1. transition state for inward diffusion of O at NiSi(010) with mixed Ni/Si termination, axes b < a < c, the most weakly bound atom of an adsorbed layer of 5.2 O atoms/nm² (3 per cell), with the others left on the surface, between its most stable site on the surface and that up to 2.15 Å deep: rev-vdW-DF2 vertical position of O above the clean surface's outermost atoms -0.49 Å, shortest d(O–Si) 1.71 Å, shortest d(O–Ni) 2.10 Å, r(O···O) to the closest other O in the layer 2.62 Å, Bader charge on O -1.32 e
2. subsurface O_i below the stepped Ir(211) surface, the most weakly bound atom of an adsorbed layer of 5.5 O atoms/nm² (4 per cell), with the others left on the surface, most stable site up to 2.15 Å deep: rev-vdW-DF2 vertical position of O above the clean surface's outermost atoms -0.46 Å, shortest d(O–Ir) 2.00 Å, distance between O and its nearest O neighbour 2.31 Å, r(O···O) to the closest other O in the layer 2.31 Å, Bader charge on O -0.86 e
3. subsurface interstitial O under the Sc-terminated ScSi(010) surface, axes c < a < b, the most weakly bound atom of an adsorbed layer of 5.2 O atoms/nm² (3 per cell), with the others left on the surface, most stable site 2.15 to 4.3 Å deep: rev-vdW-DF2 (remark: metastable, as a structure with a displaced host atom lies lower) vertical position of O above the clean surface's outermost atoms -3.89 Å, shortest d(O–Sc) 2.12 Å, shortest d(O–Si) 2.48 Å, r(O···O) to the closest other O in the layer 5.26 Å, Bader charge on O -1.34 e
4. atomic O on the Si-terminated NbSi2(10-12) surface, the most weakly bound atom of an adsorbed layer of 9.8 O atoms/nm² (10 per cell), with the others left on the surface, most stable site: rev-vdW-DF2 (remark: the layer reconstructs the surface, and other reconstructions may be lower; metastable, as a structure with one of the layer's atoms under the surface lies lower) vertical position of O above the clean surface's outermost atoms 0.42 Å, shortest d(O–Si) 1.69 Å, shortest d(O–Nb) 2.12 Å, r(O···O) to the closest other O in the layer 2.77 Å, Bader charge on O -1.37 e
5. interstitial oxygen impurity just beneath the (111) face of palladium, the most weakly bound atom of an adsorbed layer of 5.0 O atoms/nm² (3 per cell), with the others left on the surface, most stable site 2.15 to 4.3 Å deep: rev-vdW-DF2 vertical position of O above the clean surface's outermost atoms -3.69 Å, shortest d(O–Pd) 1.95 Å, r(O···O) to the closest other O in the layer 5.30 Å, Bader charge on O -0.69 e